Simulation summary

compound; case; method; remark; result
(0001) surface of 4H-SiC with every top-layer Si atom terminated by a single OH; "Cl atom (bonded to Al; accepting an H bond from O; one of 3 alike) of intact adsorbed AlCl3, adsorption density 1.02 nm⁻²"; r²SCAN ΔSCF on r²SCAN+rVV10 geometries; "not checked against measurements; an idealized termination"; "Cl 2p3/2 XPS chemical shift referenced to the Cl atom bonded to Al in the free AlCl3 molecule -3.62 eV; Cl 2p3/2 BE shift, initial-state part (reference: Cl bonded to Al in gas-phase AlCl3) -2.24 eV; final-state term of ΔBE(Cl 2p3/2) vs. gas-phase AlCl3 (reference Cl bonded to Al) -1.38 eV"
lone K atom on substrate-free pristine single-layer graphene; -; r²SCAN+rVV10; this method missed its lab check; "maximum binding energy over all sites, relative to the free atom (positive = bound) 1.46 eV; ΔE_TS for atom permeation, referenced to the gas-phase atom 14.69 eV; most favourable site energy per K atom relative to bulk K -0.54 eV; formation energy of the pass-through transition state, referenced to bulk K 15.61 eV"
a Si dangling bond (backed by one Ge, one O and one Si) near the interface of HfO2/SiO2 on Si0.5Ge0.5(001) strained to Si; 0.7 Å into the Si0.5Ge0.5 from interface 1, the upper (001) face of Si0.5Ge0.5 against SiO2, total charge 0, reaction: Si• + H2 → Si-H + H; RPBE; "one path at one site in one model; the released atom ends up bonded, not free; the same calculation in HSE06 missed its lab check"; forward energy barrier 0.82 eV
[TeO(C6H4O2)(OH)3]− in water; "octahedral, singlet, ligand bound by 2 phenolic O; ligand, in any protonation state: catecholate"; ωB97M-V/SMD//B3LYP-D4 with no outer waters; -; "HOMO eigenvalue -8.112 eV; energy of the lowest unoccupied molecular orbital (which may be diffuse) -0.195 eV; continuum solvation free energy ΔG_solv -272.4 kJ mol⁻¹; electric dipole moment with respect to the center of mass 4.23 D"